| Crystal | Symmetry | System | Theory | Remark | Result |
|---|---|---|---|---|---|
| La3RuTe | C2/m | I substituting for Te, 1 in 6 | r²SCAN | doubtful: the cells may differ in a second way, such as a distortion that only some of them made, so their differences needn't come from the stated change | lattice parameter a 12.29 angstrom; unit-cell parameter b 4.503 angstrom; cell parameter along the c axis 11.82 angstrom; mean dopant-site bond length (CN = 9) 3.623 angstrom; lattice volume change on a per-atom basis 2.175 % |
| rhombohedral As2Cu3K3 | R-3m | - | r²SCAN | - | lattice parameter a 5.739 angstrom; cell parameter along the c axis 20.55 angstrom |
| tetragonal AlCSc2Zr | P4/mmm | - | r²SCAN | - | lattice parameter a 4.473 angstrom; cell parameter along the c axis 4.550 angstrom |
| K4ThO4 | C2/m | - | r²SCAN | - | lattice parameter a 12.83 angstrom; unit-cell parameter b 3.754 angstrom; cell parameter along the c axis 9.108 angstrom |